{"compound": "KSbO3", "space_group": "R-3", "system": "(11-20) surface, 8.2 Å film", "method": "PBE", "ionization potential (IP) [eV]": 6.21}
{"compound": "O3SnZn(100) surface", "space_group": "C2/m", "system": "10.4 Å slab", "method": "MS2", "ionization potential (IP) [eV]": 6.89}
{"compound": "Ga2SSe", "space_group": "P3m1", "system": "isolated sheet, 3-layer", "method": "PBE+D3", "remark": "doubtful", "ionization potential (IP) [eV]": 5.88}
{"compound": "RbAuS", "system": "(100) film, about 10 Å thick", "method": "MS2", "ionization potential (IP) [eV]": 4.31}
{"compound": "SnGeO4", "space_group": "P21/c", "system": "(001) surface, 9.8 Å film", "method": "PBEsol", "ionization potential (IP) [eV]": 7.56}
{"compound": "GeSSnTe(010) surface", "space_group": "Cm", "system": "4.2 Å slab", "method": "HSE06@PBE", "ionization potential (IP) [eV]": 5.26}
{"compound": "Ge3S2SeSn3Te3(010) surface", "space_group": "Cm", "system": "18.6 Å slab", "method": "PBE", "ionization potential (IP) [eV]": 4.53}
{"compound": "chalcopyrite CuGaSe2(110) surface", "space_group": "I-42d", "system": "8.0 Å slab", "method": "r²SCAN+D3(BJ)", "ionization potential (IP) [eV]": 5.32}
{"compound": "Sc2InN3", "space_group": "I4/mmm", "system": "(110) surface, 9.2 Å film", "method": "PBE", "ionization potential (IP) [eV]": 4.07}
{"compound": "Al5As3InP3(010) surface", "space_group": "Cm", "system": "6.0 Å slab", "method": "PBEsol", "ionization potential (IP) [eV]": 5.49}
{"compound": "AsGaInSb(11-20) surface", "space_group": "R3m", "system": "8.8 Å slab", "method": "PBEsol+D3(BJ)", "ionization potential (IP) [eV]": 4.80}
{"compound": "SiGe", "space_group": "R-3m", "system": "(11-20) surface, 4.0 Å film, hydrogen-capped", "method": "LDA", "ionization potential (IP) [eV]": 5.11}
{"compound": "AlAsGaP(010) surface", "space_group": "Pmc21", "system": "6.8 Å slab", "method": "MS2", "ionization potential (IP) [eV]": 5.41}
{"compound": "cinnabar CdTe(10-10) surface", "system": "9.1 Å slab", "method": "HSE06@PBE", "ionization potential (IP) [eV]": 5.33, "lab value": "CdTe (F-43m): ionisation energy 5.8 eV"}
{"compound": "CdMgSe2(110) surface", "space_group": "I-42d", "system": "8.5 Å slab", "method": "PBE+D3", "ionization potential (IP) [eV]": 6.03}
{"compound": "AlIn2NSb2(11-20) surface", "space_group": "P3m1", "system": "4.1 Å slab", "method": "optB88-vdW", "ionization potential (IP) [eV]": 5.14}
{"compound": "3R-MoTe2", "system": "isolated sheet, 3-layer", "method": "rSCAN", "remark": "doubtful", "ionization potential (IP) [eV]": 5.05, "lab value": "MoTe2 (P63/mmc): ionisation energy 4.9 eV ((0001) face, photoemission)"}
{"compound": "CsI(001) surface", "space_group": "Fm-3m", "system": "11.7 Å slab", "method": "r²SCAN+D4", "ionization potential (IP) [eV]": 5.66, "lab value": "CsI (Pm-3m): ionisation energy 6.4 eV (photoemission threshold)"}
{"compound": "C2SiTi(11-20) surface", "space_group": "P63mc", "system": "6.4 Å slab", "method": "PBE", "ionization potential (IP) [eV]": 4.16}
{"compound": "HfSiC2", "space_group": "P63mc", "system": "(11-20) surface, 8.4 Å film", "method": "PBEsol", "ionization potential (IP) [eV]": 3.68}
{"compound": "AlB2N3", "space_group": "Imm2", "system": "(100) surface, 5.5 Å film", "method": "PBE", "ionization potential (IP) [eV]": 5.74}
{"compound": "layered hexagonal AlN", "space_group": "P63/mmc", "system": "(0001) surface, 6.3 Å film", "method": "PBE", "ionization potential (IP) [eV]": 5.42, "lab value": "AlN (P63mc): ionisation energy 9.5 eV (air-exposed epitaxial film, unchanged after sputter and anneal, synchrotron ARUPS)"}
{"compound": "HfZrO4", "space_group": "Pmmn", "system": "(010) surface, 7.2 Å film", "method": "r2SCAN", "ionization potential (IP) [eV]": 6.25}
{"compound": "P", "system": "antimony on a lattice site (Sb_P) in a sheet, 1 out of 32", "method": "r2SCAN", "remark": "doubtful", "ionization potential (IP) [eV]": 6.35}